{"compound": "Ba2SiSe3S", "space_group": "P21/m", "system": "electrons", "method": "HSE06 + spin-orbit coupling", "S at carrier concentration 1e+18 cm⁻³ and T = 900 K [μV/K]": -671, "S at carrier concentration 1e+19 cm⁻³ and T = 900 K [μV/K]": -474, "S at carrier concentration 1e+20 cm⁻³ and T = 900 K [μV/K]": -280, "S at carrier concentration 1e+21 cm⁻³ and T = 900 K [μV/K]": -120}
{"compound": "ordered Mg0.125Zn0.875O", "space_group": "Cm", "system": "p-type conduction", "method": "HSE06 + spin-orbit coupling", "S at carrier concentration 1e+18 cm⁻³ and T = 900 K [μV/K]": 808, "S at carrier concentration 1e+19 cm⁻³ and T = 900 K [μV/K]": 610, "S at carrier concentration 1e+20 cm⁻³ and T = 900 K [μV/K]": 412, "S at carrier concentration 1e+21 cm⁻³ and T = 900 K [μV/K]": 221}
{"compound": "Cu2BeSiTe4", "space_group": "I-42m", "system": "p-type conduction", "method": "r2SCAN + spin-orbit coupling", "remark": "The undoped crystal's own electrons and holes change the coefficient by 10 μV/K or more up to 10¹⁸ per cm³ at 300 K, up to 10¹⁹ at 600 K and up to 10²⁰ at 900 K, and the second set's often at heavier doping and lower temperature too. Those values, of which some even have their sign reversed, hang on the gap, and on giving electrons and holes the same relaxation time. r2SCAN usually makes a gap too narrow. HSE06 gives these bands a gap of 0.64 eV", "S at carrier concentration 1e+18 cm⁻³ and T = 900 K [μV/K]": -14, "S at carrier concentration 1e+19 cm⁻³ and T = 900 K [μV/K]": 58, "S at carrier concentration 1e+20 cm⁻³ and T = 900 K [μV/K]": 204, "S at carrier concentration 1e+21 cm⁻³ and T = 900 K [μV/K]": 102}
{"compound": "AuPS4", "space_group": "P-1", "system": "p-type conduction", "method": "r2SCAN + spin-orbit coupling", "remark": "The undoped crystal's own electrons and holes change the coefficient by 10 μV/K or more up to 10¹⁸ per cm³ at 900 K, and the second set's often at heavier doping and lower temperature too. Those values hang on the gap, and on giving electrons and holes the same relaxation time. r2SCAN usually makes a gap too narrow. HSE06 gives these bands a gap of 1.90 eV", "S at carrier concentration 1e+18 cm⁻³ and T = 900 K [μV/K]": 634, "S at carrier concentration 1e+19 cm⁻³ and T = 900 K [μV/K]": 478, "S at carrier concentration 1e+20 cm⁻³ and T = 900 K [μV/K]": 284, "S at carrier concentration 1e+21 cm⁻³ and T = 900 K [μV/K]": 105}
{"compound": "kermesite (antimony oxysulfide)", "space_group": "P-1", "system": "electron transport", "method": "r2SCAN + spin-orbit coupling", "S at carrier concentration 1e+18 cm⁻³ and T = 900 K [μV/K]": -636, "S at carrier concentration 1e+19 cm⁻³ and T = 900 K [μV/K]": -438, "S at carrier concentration 1e+20 cm⁻³ and T = 900 K [μV/K]": -240, "S at carrier concentration 1e+21 cm⁻³ and T = 900 K [μV/K]": -43}
{"compound": "potassium hydrogen selenite (KHSeO3)", "space_group": "P-1", "system": "electron transport", "method": "r2SCAN + spin-orbit coupling", "S at carrier concentration 1e+18 cm⁻³ and T = 900 K [μV/K]": -757, "S at carrier concentration 1e+19 cm⁻³ and T = 900 K [μV/K]": -559, "S at carrier concentration 1e+20 cm⁻³ and T = 900 K [μV/K]": -361, "S at carrier concentration 1e+21 cm⁻³ and T = 900 K [μV/K]": -172}
{"compound": "BaLaCuSe3", "space_group": "Cmcm", "system": "electron transport", "method": "HSE06 + spin-orbit coupling", "S at carrier concentration 1e+18 cm⁻³ and T = 900 K [μV/K]": -566, "S at carrier concentration 1e+19 cm⁻³ and T = 900 K [μV/K]": -369, "S at carrier concentration 1e+20 cm⁻³ and T = 900 K [μV/K]": -183}
{"compound": "SrCu2F8", "space_group": "I422", "system": "electron transport", "method": "HSE06 + spin-orbit coupling", "remark": "The electrons are so heavy that they may hop rather than move in bands, which the calculation assumes", "S at carrier concentration 1e+18 cm⁻³ and T = 900 K [μV/K]": -835, "S at carrier concentration 1e+19 cm⁻³ and T = 900 K [μV/K]": -637, "S at carrier concentration 1e+20 cm⁻³ and T = 900 K [μV/K]": -438, "S at carrier concentration 1e+21 cm⁻³ and T = 900 K [μV/K]": -239}
{"compound": "SrGe3S4", "space_group": "Pm", "system": "holes", "method": "HSE06 + spin-orbit coupling", "S at carrier concentration 1e+18 cm⁻³ and T = 900 K [μV/K]": 645, "S at carrier concentration 1e+19 cm⁻³ and T = 900 K [μV/K]": 455, "S at carrier concentration 1e+20 cm⁻³ and T = 900 K [μV/K]": 260, "S at carrier concentration 1e+21 cm⁻³ and T = 900 K [μV/K]": 92}
{"compound": "Er2NiAs2", "space_group": "P6_3/mmc", "system": "electron transport", "method": "r2SCAN + spin-orbit coupling", "remark": "The undoped crystal's own electrons and holes change the coefficient by 10 μV/K or more up to 10²¹ per cm³ at 300 K, up to 10²¹ at 600 K and up to 10²¹ at 900 K, and the second set's often at heavier doping and lower temperature too. Those values hang on the overlap, and on giving electrons and holes the same relaxation time. r2SCAN can close a real gap. In the DFT code and without spin-orbit coupling, HSE06 gives these bands no gap", "S at carrier concentration 1e+18 cm⁻³ and T = 900 K [μV/K]": -25, "S at carrier concentration 1e+19 cm⁻³ and T = 900 K [μV/K]": -25, "S at carrier concentration 1e+20 cm⁻³ and T = 900 K [μV/K]": -26, "S at carrier concentration 1e+21 cm⁻³ and T = 900 K [μV/K]": -35}
{"compound": "antiperovskite Ca3SnO", "system": "p-type conduction", "method": "r2SCAN + spin-orbit coupling", "remark": "The undoped crystal's own electrons and holes change the coefficient by 10 μV/K or more up to 10¹⁸ per cm³ at 300 K, up to 10¹⁹ at 600 K and up to 10¹⁹ at 900 K, and the second set's often at heavier doping and lower temperature too. Those values hang on the gap, and on giving electrons and holes the same relaxation time. r2SCAN usually makes a gap too narrow. HSE06 gives these bands a gap of 0.23 eV", "S at carrier concentration 1e+18 cm⁻³ and T = 900 K [μV/K]": 9, "S at carrier concentration 1e+19 cm⁻³ and T = 900 K [μV/K]": 61, "S at carrier concentration 1e+20 cm⁻³ and T = 900 K [μV/K]": 126}
{"compound": "C12H10Br4Hg2N4", "space_group": "P-1", "system": "p-type conduction", "method": "r2SCAN + spin-orbit coupling", "remark": "The holes are so heavy that they may hop rather than move in bands, which the calculation assumes", "S at carrier concentration 1e+18 cm⁻³ and T = 900 K [μV/K]": 788, "S at carrier concentration 1e+19 cm⁻³ and T = 900 K [μV/K]": 590, "S at carrier concentration 1e+20 cm⁻³ and T = 900 K [μV/K]": 392, "S at carrier concentration 1e+21 cm⁻³ and T = 900 K [μV/K]": 194}
{"compound": "Na4SnO3", "space_group": "Cc", "system": "electron transport", "method": "HSE06 + spin-orbit coupling", "S at carrier concentration 1e+18 cm⁻³ and T = 900 K [μV/K]": -683, "S at carrier concentration 1e+19 cm⁻³ and T = 900 K [μV/K]": -485, "S at carrier concentration 1e+20 cm⁻³ and T = 900 K [μV/K]": -288, "S at carrier concentration 1e+21 cm⁻³ and T = 900 K [μV/K]": -110}
{"compound": "GaGeAsS", "space_group": "P3m1", "system": "p-type conduction", "method": "HSE06 + spin-orbit coupling", "S at carrier concentration 1e+18 cm⁻³ and T = 900 K [μV/K]": 588, "S at carrier concentration 1e+19 cm⁻³ and T = 900 K [μV/K]": 391, "S at carrier concentration 1e+20 cm⁻³ and T = 900 K [μV/K]": 202, "S at carrier concentration 1e+21 cm⁻³ and T = 900 K [μV/K]": 74}
{"compound": "Sr4Hf3O10", "space_group": "I4/mmm", "system": "electron transport", "method": "HSE06 + spin-orbit coupling", "S at carrier concentration 1e+18 cm⁻³ and T = 900 K [μV/K]": -591, "S at carrier concentration 1e+19 cm⁻³ and T = 900 K [μV/K]": -394, "S at carrier concentration 1e+20 cm⁻³ and T = 900 K [μV/K]": -206, "S at carrier concentration 1e+21 cm⁻³ and T = 900 K [μV/K]": -96}
{"compound": "zinc silicate (Zn2SiO4)", "space_group": "R-3", "system": "p-type conduction", "method": "HSE06 + spin-orbit coupling", "S at carrier concentration 1e+18 cm⁻³ and T = 900 K [μV/K]": 820, "S at carrier concentration 1e+19 cm⁻³ and T = 900 K [μV/K]": 622, "S at carrier concentration 1e+20 cm⁻³ and T = 900 K [μV/K]": 424, "S at carrier concentration 1e+21 cm⁻³ and T = 900 K [μV/K]": 230}
{"compound": "Ca2ZrSnO6", "space_group": "R3", "system": "electron transport", "method": "HSE06 + spin-orbit coupling", "S at carrier concentration 1e+18 cm⁻³ and T = 900 K [μV/K]": -708, "S at carrier concentration 1e+19 cm⁻³ and T = 900 K [μV/K]": -510, "S at carrier concentration 1e+20 cm⁻³ and T = 900 K [μV/K]": -314, "S at carrier concentration 1e+21 cm⁻³ and T = 900 K [μV/K]": -135}
{"compound": "Cu2ZnSnSe3S", "space_group": "P1", "system": "electron transport", "method": "HSE06 + spin-orbit coupling", "S at carrier concentration 1e+18 cm⁻³ and T = 900 K [μV/K]": -393, "S at carrier concentration 1e+19 cm⁻³ and T = 900 K [μV/K]": -223, "S at carrier concentration 1e+20 cm⁻³ and T = 900 K [μV/K]": -129}
{"compound": "AgAsSeO6", "space_group": "P312", "system": "p-type conduction", "method": "r2SCAN + spin-orbit coupling", "remark": "The undoped crystal's own electrons and holes change the coefficient by 10 μV/K or more up to 10¹⁸ per cm³ at 600 K and up to 10¹⁹ at 900 K, and the second set's often at heavier doping and lower temperature too. Those values, of which some even have their sign reversed, hang on the gap, and on giving electrons and holes the same relaxation time. r2SCAN usually makes a gap too narrow. HSE06 gives these bands a gap of 1.97 eV", "S at carrier concentration 1e+18 cm⁻³ and T = 900 K [μV/K]": -184, "S at carrier concentration 1e+19 cm⁻³ and T = 900 K [μV/K]": 327, "S at carrier concentration 1e+20 cm⁻³ and T = 900 K [μV/K]": 447, "S at carrier concentration 1e+21 cm⁻³ and T = 900 K [μV/K]": 254}
{"compound": "K4BeAs2", "space_group": "R-3m", "system": "electron transport", "method": "r2SCAN + spin-orbit coupling", "S at carrier concentration 1e+18 cm⁻³ and T = 900 K [μV/K]": -481, "S at carrier concentration 1e+19 cm⁻³ and T = 900 K [μV/K]": -286, "S at carrier concentration 1e+20 cm⁻³ and T = 900 K [μV/K]": -118}
{"compound": "ordered Mg0.5Hg0.25Cd0.25S", "space_group": "I-42m", "system": "electron transport", "method": "r2SCAN + spin-orbit coupling", "S at carrier concentration 1e+18 cm⁻³ and T = 900 K [μV/K]": -447, "S at carrier concentration 1e+19 cm⁻³ and T = 900 K [μV/K]": -254, "S at carrier concentration 1e+20 cm⁻³ and T = 900 K [μV/K]": -98}
{"compound": "Bi2Ge2S5", "space_group": "P-3m1", "system": "p-type conduction", "method": "r2SCAN + spin-orbit coupling", "remark": "The undoped crystal's own electrons and holes change the coefficient by 10 μV/K or more up to 10¹⁹ per cm³ at 600 K and up to 10²⁰ at 900 K, and the second set's often at heavier doping and lower temperature too. Those values hang on the gap, and on giving electrons and holes the same relaxation time. r2SCAN usually makes a gap too narrow. HSE06 gives these bands a gap of 0.62 eV", "S at carrier concentration 1e+18 cm⁻³ and T = 900 K [μV/K]": 67, "S at carrier concentration 1e+19 cm⁻³ and T = 900 K [μV/K]": 177, "S at carrier concentration 1e+20 cm⁻³ and T = 900 K [μV/K]": 304, "S at carrier concentration 1e+21 cm⁻³ and T = 900 K [μV/K]": 135}
{"compound": "Bi4O4Se3", "space_group": "Amm2", "system": "electrons", "method": "r2SCAN + spin-orbit coupling", "remark": "The undoped crystal's own electrons and holes change the coefficient by 10 μV/K or more up to 10¹⁹ per cm³ at 600 K and up to 10²⁰ at 900 K, and the second set's often at heavier doping and lower temperature too. Those values, of which some even have their sign reversed, hang on the gap, and on giving electrons and holes the same relaxation time. r2SCAN usually makes a gap too narrow. HSE06 gives these bands a gap of 0.71 eV", "S at carrier concentration 1e+18 cm⁻³ and T = 900 K [μV/K]": 74, "S at carrier concentration 1e+19 cm⁻³ and T = 900 K [μV/K]": -44, "S at carrier concentration 1e+20 cm⁻³ and T = 900 K [μV/K]": -234, "S at carrier concentration 1e+21 cm⁻³ and T = 900 K [μV/K]": -98}
{"compound": "HfTi2Pt4Sb4", "space_group": "I-42m", "system": "electron transport", "method": "r2SCAN + spin-orbit coupling", "remark": "The undoped crystal's own electrons and holes change the coefficient by 10 μV/K or more up to 10¹⁹ per cm³ at 900 K, and the second set's often at heavier doping and lower temperature too. Those values hang on the gap, and on giving electrons and holes the same relaxation time. HSE06 gives these bands a gap of 1.36 eV", "S at carrier concentration 1e+18 cm⁻³ and T = 900 K [μV/K]": -196, "S at carrier concentration 1e+19 cm⁻³ and T = 900 K [μV/K]": -512, "S at carrier concentration 1e+20 cm⁻³ and T = 900 K [μV/K]": -343, "S at carrier concentration 1e+21 cm⁻³ and T = 900 K [μV/K]": -168}
{"compound": "LaCuS2", "space_group": "P21/c", "system": "holes", "method": "r2SCAN + spin-orbit coupling", "S at carrier concentration 1e+18 cm⁻³ and T = 900 K [μV/K]": 667, "S at carrier concentration 1e+19 cm⁻³ and T = 900 K [μV/K]": 470, "S at carrier concentration 1e+20 cm⁻³ and T = 900 K [μV/K]": 281, "S at carrier concentration 1e+21 cm⁻³ and T = 900 K [μV/K]": 134}
{"compound": "Tm(HCO2)3", "space_group": "R3m", "system": "holes", "method": "HSE06", "S at carrier concentration 1e+18 cm⁻³ and T = 900 K [μV/K]": 857, "S at carrier concentration 1e+19 cm⁻³ and T = 900 K [μV/K]": 658, "S at carrier concentration 1e+20 cm⁻³ and T = 900 K [μV/K]": 460, "S at carrier concentration 1e+21 cm⁻³ and T = 900 K [μV/K]": 260}
{"compound": "Ba2YAg5S6", "space_group": "C2/m", "system": "p-type conduction", "method": "HSE06 + spin-orbit coupling", "S at carrier concentration 1e+18 cm⁻³ and T = 900 K [μV/K]": 672, "S at carrier concentration 1e+19 cm⁻³ and T = 900 K [μV/K]": 475, "S at carrier concentration 1e+20 cm⁻³ and T = 900 K [μV/K]": 283, "S at carrier concentration 1e+21 cm⁻³ and T = 900 K [μV/K]": 132}
{"compound": "KGeON", "space_group": "Pca2_1", "system": "electron transport", "method": "HSE06 + spin-orbit coupling", "S at carrier concentration 1e+18 cm⁻³ and T = 900 K [μV/K]": -509, "S at carrier concentration 1e+19 cm⁻³ and T = 900 K [μV/K]": -313, "S at carrier concentration 1e+20 cm⁻³ and T = 900 K [μV/K]": -137}
{"compound": "SrMgO2", "space_group": "Pnma", "system": "electron transport", "method": "r2SCAN + spin-orbit coupling", "S at carrier concentration 1e+18 cm⁻³ and T = 900 K [μV/K]": -517, "S at carrier concentration 1e+19 cm⁻³ and T = 900 K [μV/K]": -321, "S at carrier concentration 1e+20 cm⁻³ and T = 900 K [μV/K]": -145}
{"compound": "ordered Hg0.5Zn0.5Se", "space_group": "I-42d", "system": "electron transport", "method": "r2SCAN + spin-orbit coupling", "remark": "The undoped crystal's own electrons and holes change the coefficient by 10 μV/K or more up to 10¹⁸ per cm³ at 900 K, and the second set's often at heavier doping and lower temperature too. Those values hang on the gap, and on giving electrons and holes the same relaxation time. r2SCAN usually makes a gap too narrow. HSE06 gives these bands a gap of 0.92 eV", "S at carrier concentration 1e+18 cm⁻³ and T = 900 K [μV/K]": -197, "S at carrier concentration 1e+19 cm⁻³ and T = 900 K [μV/K]": -131}
{"compound": "Sr3Ge2N2", "space_group": "P21/m", "system": "holes", "method": "r2SCAN + spin-orbit coupling", "remark": "The undoped crystal's own electrons and holes change the coefficient by 10 μV/K or more up to 10²¹ per cm³ at 300 K, up to 10²¹ at 600 K and up to 10²¹ at 900 K, and the second set's often at heavier doping and lower temperature too. Those values, of which some even have their sign reversed, hang on the overlap, and on giving electrons and holes the same relaxation time. r2SCAN can close a real gap. HSE06 gives these bands no gap", "S at carrier concentration 1e+18 cm⁻³ and T = 900 K [μV/K]": -11, "S at carrier concentration 1e+19 cm⁻³ and T = 900 K [μV/K]": -11, "S at carrier concentration 1e+20 cm⁻³ and T = 900 K [μV/K]": -12, "S at carrier concentration 1e+21 cm⁻³ and T = 900 K [μV/K]": -20}
{"compound": "barium tetratitanate (BaTi4O9)", "space_group": "Pmmn", "system": "electron transport", "method": "r2SCAN + spin-orbit coupling", "S at carrier concentration 1e+18 cm⁻³ and T = 900 K [μV/K]": -779, "S at carrier concentration 1e+19 cm⁻³ and T = 900 K [μV/K]": -580, "S at carrier concentration 1e+20 cm⁻³ and T = 900 K [μV/K]": -383, "S at carrier concentration 1e+21 cm⁻³ and T = 900 K [μV/K]": -196}